[DFT-HSE06] monoclinic Mg2Cd8Sb3As17 [C2, No. 5]: theoretical band gap = 1.1 eV
[r2SCAN, for the best-conducting or the mean polarisation] rhombohedral Ta2Zn3Al14Si [R-3m, No. 166]: energy of the lowest plasmon for the best-conducting or the mean polarisation = 16.77 eV
[DFT-r2SCAN] orthorhombic Ni2TiTe2 [Pmma, No. 51]: theoretical band gap = 0.0 eV
[DFT-r2SCAN] Ca4LaBiTe4 [I4/m]: bulk modulus = 41 GPa